Simulation summary

tetragonal Rh2MgGe (P4/mmm) by r2SCAN → resistivity times mean free path along worst axis 29.9 ×10⁻¹⁶ Ω m²
monoclinic NiMg2Ge2 (C2/m) by r2SCAN → unscreened plasma energy of free electrons 4.76 eV, least unscreened plasma energy over polarisations 3.67 eV, lowest plasmon 15.76 eV, sunlight absorbed by an opaque piece 44 %, daylight through a 10 nm film 23 %, width of hyperbolic range 0.00 eV